- SnAu5Ge (space group P4/mmm): r2SCAN meta-GGA ΔE_f 0.1 eV per atom
- CuNiV2 (space group P4/mmm): r2SCAN meta-GGA Ni quadrupolar coupling constant C_Q (absolute value) 0.417 MHz, highest pure quadrupole resonance frequency of nickel 0.209 MHz, zz component of the Cu electric-field-gradient tensor in its principal axis system -2.06 ×10²¹ V/m², electric field gradient asymmetry η at the copper nucleus 0.00, Cu quadrupolar coupling constant C_Q (absolute value) 11.0 MHz, highest pure quadrupole resonance frequency of copper 5.49 MHz
- KTlSiTe2Se (space group C2/m): r2SCAN+rVV10 tellurium 5s occupation number per atom 1.8, mean energy of the filled tellurium 5s states measured from the valence band edge -10.41 eV, tellurium 5p occupation number per atom 4.4, mean energy of the filled tellurium 5p states measured from the valence band edge -1.87 eV, selenium 4p occupation number per atom 4.6, mean energy of the filled selenium 4p states measured from the valence band edge -2.02 eV
- Zn9Ni2Zr3 (space group Immm): r2SCAN meta-GGA imaginary part of the interband dielectric function at 0.5 eV 85, imaginary part of the interband dielectric function at 0.75 eV 50, imaginary part of the interband dielectric function at 1 eV 45, imaginary part of the interband dielectric function at 1.25 eV 30, imaginary part of the interband dielectric function at 1.5 eV 24, imaginary part of the interband dielectric function at 2 eV 16